Simulation summary

dolomite-type BaTi(BO3)2 [R-3] by HSE06 -> calculated minimum direct band gap 4.37 eV, ρ 4.16 g/cc, decomposition energy (negative if stable) 1 meV/atom
CoThH₃ [Pm3̄m] by r2SCAN -> heat of formation -0.25 eV per atom
Al₂CoZr₆ [P6̄2m] by r2SCAN -> heat of formation -0.33 eV per atom
Be₂MgN₂ [P3̄m1] by r2SCAN -> ρ 3.09 g/cc, decomposition energy (negative if stable) -93 meV/atom, cohesive energy of the solid 4.99 eV per atom
SnBe₂S₄ [I4̄] by r2SCAN -> ρ 3.29 g/cc, decomposition energy (negative if stable) 71 meV/atom
BaKGeP₂ [Fmmm] by r2SCAN -> lowest direct bandgap of the r²SCAN bands used as model input 0.83 eV
NaTm2PS2 [P-3m1], temperature: 300 by Boltzmann equation in PET-OMat, on a structure that the potential relaxed and DFT didn't -> direction-averaged lattice thermal conductivity at 300 K from the phonon BTE with a machine-learning interatomic potential 4.55 W/(m·K), largest principal value of the lattice thermal conductivity tensor at 300 K (machine learning interatomic potential, phonon BTE) 6.00 W/(m·K), lattice contribution to the thermal conductivity at 300 K, minimized over direction (Boltzmann equation, ML interatomic potential) 1.66 W/(m·K), κ_ph anisotropy ratio (max/min, 300 K, MLFF + BTE) 3.61, orientation-averaged phonon thermal conductivity at 300 K excluding phonon-isotope scattering (BTE with MLIP force constants) 4.57 W/(m·K), avg. phonon linewidth/frequency (300 K, BTE, ML potential) 1.5 %
Sc₂CI₂ [P3̄m1] by HSE06 -> calculated VBM–CBM gap 0.74 eV
cadmium silicon phosphide (CdSiP₂) [Pna2₁] by r²SCAN+rVV10 (remark: without LO-TO splitting) -> highest-frequency Γ mode without LO–TO splitting 495 cm^-1
Na₂CsPS₄ [I4̄2m] by r²SCAN+rVV10 -> V/N 26.6 Å3/atom
Zr₂BSe MAX phase by PBEsol -> phonon-limited electrical resistivity at 300 K in the lowest-resistivity direction 24.36 μΩ-cm, ρ_max/ρ_min over crystal directions 3.29, Ziman resistivity ρ_e-ph at T = 77 K 3.46 μΩ-cm, temperature coefficient of the phonon-limited resistivity at 300 K 0.42 % per K, Drude relaxation time at 300 K 10.2 fs, unscreened plasma energy ħω_p calculated with the PBEsol functional 3.88 eV
MgLi₂SiS₄ [Pmn2₁] by r2SCAN -> magnetic moment per atom 0.00 Bohr magnetons per atom
Ti₂Zr₈Sb₇ [P3̄1m] by r2SCAN -> V/N 21.7 Å3/atom
Ta6AuAl [Pm-3] by r2SCAN -> ρ 15.53 g/cc, decomposition energy (negative if stable) 54 meV/atom, cohesive energy of the solid 6.96 eV per atom, electronic DOS g(E_F) 1.39 per eV per atom
Ti₂DyKO₆ [Pmc2₁] by r2SCAN -> piezoelectric d coefficient for hydrostatic loading 19.3 pC/N, lowest principal piezoelectric d coefficient (E ∥ polar axis) -4.8 pC/N, maximum shear piezoelectric coefficient 73.2 pC/N, highest piezoelectric coupling k² for thickness-shear vibration 37.6 %
ZrCaAs [I4/mmm] by r²SCAN+rVV10 -> calculated VBM–CBM gap 0.00 eV